First-principles data

compound, case, theory, shortest bond from adsorbate O to surface Pt [Å]
HCOOH adsorbed on the bare (111) facet of Pt, "coverage 0.94 per nm², intact", rev-vdW-DF2, 2.21